First-principles data

| formula | system | theory | remark | Cl binding energy with EF at the valence band edge of a-InGaZnO4 (free-atom reference, positive = bound) [eV] | dissociation energy for release of a free Cl atom, EF at midgap of a-InGaZnO4 [eV] | energy required to remove the Cl atom to a free atom, with the Fermi level at the CBM of amorphous InGaZnO4 [eV] |
|---|---|---|---|---|---|---|
| V_O–Cl complex near the a-Al2O3/a-InGaZnO4 interface | 0.4 Å from interface 2 on the amorphous Al2O3 side | DFT (r2SCAN) | one site in one model; includes a wider rearrangement of the stack; an unsure charge correction; a lower structure may be missing; not checked against measurements | 0.15 | 0.90 | 1.66 |